| Compound | Symmetry | Theory | Quadrupole coupling size (N) [MHz] | Highest NQR line (N) [MHz] |
|---|---|---|---|---|
| Ag1 Ca2 N1 Ru1 | No. 123 | r²SCAN | 2.67 | 2.00 |